Computed values

With PBE+U, we obtain for K2EuSb5 (space group Cmc21) a largest atomic spin magnetic moment of 6.750 μ_B. Calculations on RuSi₂ (space group Fm3̄m) (keeping the CoSi₂ lattice) with AM05 yield a DOS within ~0.2 eV of EF of 0.574 states/eV per atom and a mean magnitude of the group velocity on the Fermi surface of 6.676 10⁵ m/s. Calculations on AgIn2 (space group R3m) (-0.75% uniaxial strain along [11-20]) with DFT (PBE) yield a DOS within ~0.2 eV of EF of 0.426 states/eV per atom and a σ (uniaxial, tension positive) of -0.043 GPa. With SevenNet-l3i5 (machine-learned potential), we obtain for ordered GeS₀.₅Se₀.₅ (space group R3̄m) an atomic volume of 21.6 A^3/atom. With PBE0@PBE, we obtain for ordered In₀.₂₅Ga₀.₂₅Al₀.₅N (space group I4̄) (uniaxially strained by +1.2% along [100]) a calculated lowest direct band-gap energy E_dir of 4.066 eV. With r2SCAN meta-GGA, we obtain for MgSn₃Cd₂O₆ (space group P4mm) (at 4.5 GPa) a calculated bandgap of 0.23 eV. With DFT-LDA, we obtain for Ti₂TaCo₆Pt₃ (space group Pmm2) an atomic volume of 12.2 A^3/atom. With MS2, we obtain for ordered Ba₀.₅Sr₀.₅TiO₃ (space group Fm3̄m) (remark: doubtful: it includes the strain energy of another functional's geometry) a formation energy from the elements of -3.34 eV atom⁻¹. Calculations on WTiO₄ (space group Cmmm) with r2SCAN meta-GGA yield a DOS within ~0.2 eV of EF of 0.580 states/eV per atom. With SevenNet-0 (machine-learned potential), we obtain for WSiC₂ (space group P4̄m2) a VRH shear modulus G of 45.34 GPa, a VRH Young's modulus of 127.9 GPa, a stiffness matrix element C11 of 377.5 GPa, a stiffness matrix element C12 of 124.1 GPa, a stiffness matrix element C13 of 212.6 GPa and a stiffness matrix element C33 of 284.7 GPa. Calculations on Si₃H (space group P3̄m1) ((0001) plane strained biaxially by +1%) with rev-vdW-DF2 yield an atomic volume of 18.4 A^3/atom. Calculations on Ge2Si3 (space group C2/m) (+2% biaxial strain in the (001) plane, other dimensions held) with r2SCAN meta-GGA yield a calculated lowest direct band-gap energy E_dir of 1.070 eV. Calculations on Cs₂BiSbO₄ (space group C2) (C2 chemical order, 33% hetero-pairs) with r2SCAN meta-GGA (remark: doubtful: it includes the strain energy of another functional's geometry) yield an E_rel (reference: C2 ordering, 100% unlike pairs) of 0.667 meV per atom. Calculations on Hf2W2AlC3 (space group P-3m1) (-3% biaxial strain in the (0001) plane) with DFT (PBE) yield a DOS within ~0.4 eV of EF of 0.379 states/eV per atom, an E_strained − E_unstrained of 35.31 meV per atom and an average in-plane stress (σxx + σyy)/2 (tensile > 0) of -14.32 GPa. With MACE-MPA-0 (machine-learned potential), we obtain for Ge₃SSe₂ (space group P3̄m1) a stiffness matrix element C44 of 53.01 GPa. As measured, TiO2 (phase not stated) at ambient pressure has a band gap of 3.2 eV (pure). Calculations on TiO₂ (titanium dioxide) (space group Fd3̄m) (at 3 GPa) with GFN1-xTB (tight binding) yield a calculated bandgap of 3.24 eV.